Computed values

PET-OMat-S (machine-learned potential) run on AsGaPSb (P3m1) finished: lowest optical phonon at the zone centre (negative if imaginary) = 34.67 cm⁻¹
r2SCAN meta-GGA run on Co2Pd (P-3m1), +1.5% strain applied along the [0001] axis finished: net magnetic moment = 1.36 μB/atom
r2SCAN meta-GGA run on PdRuSi (P-62m) finished: net magnetic moment = 0.19 μB/atom
DFT (PBEsol) run on AlBi2FeO6 (R3), -1% strain applied along the [0001] axis (remark: not the ground state) finished: mean transverse strain = 0.156 %